First-principles data

GGA-PBEsol gives Ti at the coincidence interface of Cu(111) with Ti(0001) (solute coverage 1 atom per 0.66 nm², 4:3 coincidence cell, 30° rotation, Ti strained -0.6% and -0.6%) (remark: the same calculation in r2SCAN missed its lab check; an idealized interface, with no sites tried inside the Ti; the conductor would break within itself first) a Rice-Wang ΔW_sep per solute, solute retained on the cleaved Ti surface (< 0 embrittling) of 0.78 eV.

GGA-PBEsol gives interstitial boron impurity at the Σ5 (210)[001] symmetric tilt grain boundary of CsCl-type RuAl (solute coverage of one atom per 1.19 nm²) (remark: not checked against measurements) a ΔW_sep per solute atom (Rice-Wang), as-cleaved solute site, negative for embrittlement of -0.18 eV.

GGA-PBEsol gives Ta segregant at the Al-terminated Rh(111)/α-Al2O3(0001) coincidence interface (interfacial solute density of one atom per 0.75 nm², 3:1 surface cells in coincidence at 30°, Al2O3 side strained by -2.2% and -2.2%) (remark: the same calculation in r2SCAN missed its lab check; an idealized interface, with no sites tried inside the Al2O3; the cell's two interfaces act on each other across the thin layer) a Rice-Wang ΔW_sep per solute, solute retained on the cleaved Rh surface (< 0 embrittling) of -0.06 eV.

GGA-PBEsol gives the Rh(111)/Si-terminated 3C-SiC(111) coincidence interface containing C (interfacial solute density of one atom per 0.75 nm², 4:3 surface cells in coincidence at 30°, SiC side strained by 0.7% and 0.7%) (remark: the same calculation in r2SCAN missed its lab check; an idealized interface, with no sites tried inside the SiC; the conductor would break within itself first) a Rice-Wang ΔW_sep per solute, solute retained on the cleaved Rh surface (< 0 embrittling) of -0.30 eV.

GGA-PBEsol predicts that interfacial S in the Cu(111)/Ta-TaN(0001) coincidence interface (Ta-terminated TaN, WC structure type) (interfacial solute density of one atom per 0.66 nm², 4:3 surface cells in coincidence at 30°, TaN side strained by -0.6% and -0.6%) (remark: the same calculation in r2SCAN missed its lab check; an idealized interface, with no sites tried inside the TaN; the conductor would break within itself first) has a Rice-Wang ΔW_sep per solute, solute retained on the cleaved Cu surface (< 0 embrittling) of -1.07 eV.

RPBE gives S replacing Al at the coincidence heterointerface of Al3Sc(111) and the Ti-terminated (111) face of TiN (interfacial solute density of one atom per 0.87 nm², 1:4 surface cells in coincidence at 0°, TiN side strained by -3.4% and -3.4%) (remark: the same calculation in r2SCAN missed its lab check; an idealized interface, with no sites tried inside the TiN; the conductor would break within itself first) a solute-induced change in the work of separation per solute atom in the Rice-Wang model, solute on the TiN side after fracture (negative = embrittling) of -2.16 eV.

r²SCAN gives Mg at the fcc Cu Σ17(410)[001] symmetric tilt grain boundary (solute coverage of one atom per 0.79 nm²) (remark: only its sign was checked against measurements) a ΔW_sep per solute atom (Rice-Wang), as-cleaved solute site, negative for embrittlement of 0.18 eV and a W_sep(segregated) − W_sep(clean), as-cleaved solute position of 0.04 J/m2.

r²SCAN gives Mn-for-Cu substitution at the (211) twin boundary in θ-CuAl2 (solute coverage of one atom per 0.74 nm²) (remark: not checked against measurements) a ΔW_sep per solute atom (Rice-Wang), as-cleaved solute site, negative for embrittlement of 0.10 eV, a W_sep(segregated) − W_sep(clean), as-cleaved solute position of 0.02 J/m2 and a free surface segregation energy E_seg (bulk CuAl2 substitutional reference, solute not moved from its as-cleaved site, exothermic negative) of -0.14 eV.

r²SCAN predicts that tin solute at the Σ3[1-10](111) symmetrical tilt grain boundary in body-centered cubic molybdenum (solute coverage of one atom per 0.69 nm²) (remark: only its sign was checked against measurements) has a Rice-Wang change in work of separation per solute atom, solute at its most stable site on either fracture surface (negative if embrittling) of -1.41 eV and a Δ(2γ_int), solute at its most stable site on either fracture surface of -0.33 J/m2.

RPBE gives Al segregant at the coincidence interface between Mo(110) and β-Si3N4(0001) (interfacial solute density of one atom per 1.05 nm², 15:2 surface cells in coincidence at 19.5°, Si3N4 side strained by 3.6% and 1.5%) (remark: the same calculation in r2SCAN missed its lab check; an idealized interface, with no sites tried inside the Si3N4; the fracture surfaces are metastable) a Rice-Wang ΔW_sep per solute, solute retained on the cleaved Mo surface (< 0 embrittling) of -0.42 eV.

r²SCAN predicts that Cu segregant at the Al-terminated Mo(110)/α-Al2O3(0001) coincidence interface (interfacial solute density of one atom per 0.77 nm², 11:4 surface cells in coincidence at 7.1°, Al2O3 side strained by 2.4% and -3.9%) (remark: this method missed its lab check; an idealized interface, with no sites tried inside the Al2O3; the cell's two interfaces act on each other across the thin layer) has a Rice-Wang ΔW_sep per solute, solute retained on the cleaved Mo surface (< 0 embrittling) of -0.08 eV and a change in work of separation per area for cleavage that leaves the solute on molybdenum of -0.02 J/m2.

GGA-PBEsol predicts that interfacial W at coincident Mo(001)/TiN(001) (interfacial solute density of one atom per 0.79 nm², 8:9 surface cells in coincidence at 45°, TiN side strained by -0.7% and -0.7%) (remark: the same calculation in r2SCAN missed its lab check; an idealized interface, with no sites tried inside the TiN) has a Rice-Wang ΔW_sep per solute, solute retained on the cleaved Mo surface (< 0 embrittling) of -0.14 eV.